| Formula | Method | Remark | Log10 of the high-pressure rate constant in s⁻¹ (200 °C) | Log10 of the high-pressure rate constant in s⁻¹ (300 °C) | Log10 of the high-pressure rate constant in s⁻¹ (400 °C) |
|---|---|---|---|---|---|
| gas-phase reaction ZnMe(NEt2) → ZnHMe + EtN=CHMe | transition-state theory on PBE0-D3(BJ) | not checked against measurements | -5.3 | -2.0 | 0.4 |
| the gas-phase reaction AsH2(NEtMe) → AsH3 + MeN=CHMe | transition-state theory on CCSD(T)//ωB97M-V | not checked against measurements | -14.6 | -9.7 | -6.3 |
| gas-phase reaction Sc(OiPr)3 → ScH(OiPr)2 + Me2CO | transition-state theory on ωB97M(2)//PBE0-D3(BJ) | not checked against measurements; the saddle lies below the separated products; a lower saddle may have been missed | -6.4 | -1.9 | 1.2 |
| gas-phase reaction S(OiPr)2 → SH(OiPr) + Me2CO | transition-state theory on r²SCAN-D4//PBE0-D3(BJ) | not checked against measurements | -6.6 | -3.0 | -0.5 |
| gas-phase reaction GeMe3(NHtBu) → GeMe3(NH2) + Me2C=CH2 | transition-state theory on ωB97M-V//PBE0-D3(BJ) | not checked against measurements | -17.4 | -12.0 | -8.2 |
| the gas-phase reaction GaMe2(NiPr2) → GaMe2(NHiPr) + propene | transition-state theory on CCSD(T)//PBE0-D3(BJ) | not checked against measurements | -17.5 | -12.1 | -8.3 |
| gas-phase reaction SiCl3(O2CH) → SiHCl3 + CO2 | transition-state theory on ωB97M-V//PBE0-D3(BJ) | not checked against measurements | -13.8 | -9.1 | -5.8 |
| gas-phase reaction ZnH(NEtMe) → ZnH2 + MeN=CHMe | transition-state theory on ωB97M-V//PBE0-D3(BJ) | not checked against measurements | -5.0 | -1.7 | 0.6 |